First-principles data

When a pair made of a Hf-on-Al substitution and a Ga-on-Al substitution in wurtzite aluminum nitride (charge 0, spin 1/2, about C1 symmetry, nucleus: Al with 4 N at 1.90 to 1.92 Å, 2.97 Å from the atom with the most spin) is calculated with HSE06 (remark: the isotropic part lacks core polarization), the smallest-magnitude principal component of A(²⁷Al) is 0.72 MHz, the principal ²⁷Al hyperfine coupling of second-largest magnitude is 0.74 MHz and the largest-magnitude principal value of the ²⁷Al hyperfine tensor is 25.3 MHz.
When a pair made of a Zn-on-Al substitution and a La-on-Al substitution in alpha-alumina (charge 0, spin 1/2, about C1 symmetry, nucleus: Al with 6 O at 1.85 to 1.96 Å, 1.9 Å from the atom with the most spin) is calculated with HSE06 (remark: the isotropic part lacks core polarization), the smallest-magnitude principal component of A(²⁷Al) is -8.04 MHz, the principal ²⁷Al hyperfine coupling of second-largest magnitude is -14.0 MHz and the largest-magnitude principal value of the ²⁷Al hyperfine tensor is -14.0 MHz.